First-principles data

Al$_{3}$In$_{3}$SbAs$_{5}$ in Cm, no. 8 by BEEF-vdW (remark: doubtful: the gap is so narrow that the bands may be inverted) -> electron effective mass 0.18 m_e
CaZn$_{4}$Se$_{4}$Te in Imm2, no. 44 by DFT (LDA) -> volume 25 Å³/atom
Sc$_{5}$FeSe$_{6}$ in P-31m, no. 162 by DFT-PBEsol (remark: not the ground state) -> density of states within about 0.4 eV of the Fermi level 0.652 states/eV per atom, spin polarisation near the Fermi level -26.51 %, shear modulus (Hill average) 45.36 GPa, Young's modulus (Hill average) 116.1 GPa, elastic constant C11 123.3 GPa, elastic constant C12 48.06 GPa
Mg3Be2CdTe6 in Cm by optPBE-vdW -> computed band gap 2.0 eV
Cd$_{3}$Zn$_{3}$S$_{2}$Se$_{4}$ in P3m1, no. 156 by DFT (r2SCAN) -> electron effective mass 0.13 m_e
HSbS2 in C2/m, +2.4% biaxial strain in the (010) plane by r2SCAN+D3(BJ) -> lattice constant a 14.93 Å, lattice constant b 3.879 Å, lattice constant c 6.077 Å, density 3.546 g/cm³, mean distance to the nearest neighbour 1.888 Å, shortest distance from H to its first shell of neighbours 1.351 Å
Ti$_{2}$Mo$_{2}$CN$_{3}$ in Imm2, no. 44 by HSE12+SOC -> density of states within about 0.2 eV of the Fermi level 0.369 states/eV per atom
Ta$_{2}$AuZn in Cmm2, no. 35 by DFT-PBEsol -> formation energy -0.1 eV/atom
LaYGaSn in Amm2, no. 38, on the lattice of LaYGaAl by DFT-PBEsol -> density of states within about 0.2 eV of the Fermi level 0.842 states/eV per atom, mean Fermi velocity 2.603 10⁵ m/s, Drude plasma energy (mean over directions) 2.911 eV, resistivity times mean free path, ρλ (mean over directions) 18.82 10⁻¹⁶ Ω m²
SrCaAuSb in F-43m, no. 216, +0.75% uniaxial strain along [100] by hybrid DFT (HSE06) -> lowest optical phonon at the zone centre (negative if imaginary) 44.18 cm⁻¹
K$_{4}$CdAs$_{2}$ in R-3m, no. 166 by DFT-PBEsol -> hole mass (harmonic mean over directions) 1.877 m_e
Mg$_{2}$ZrPt$_{3}$ in P4/mmm, no. 123 by mBEEF -> volume 16 Å³/atom